First-principles data

According to transition-state theory on HSE06-D3(BJ)//r2SCAN+rVV10, the reaction O-H* + Si2Cl6 → O-Si(SiCl3)Cl2* + HCl (first ligand exchange; SiCl3 = trichlorosilyl) on α-quartz SiO2(10-10) with 7.6 vicinal silanols per nm² (calculated in a cell of 1.31 square nanometers) (remark: r2SCAN+rVV10 missed its lab check on barriers) has a log10 surface reaction rate constant (s⁻¹, from the adsorbed state, 300 °C) of 6.1 and a log10 surface reaction rate constant (s⁻¹, from the adsorbed state, 400 °C) of 6.9.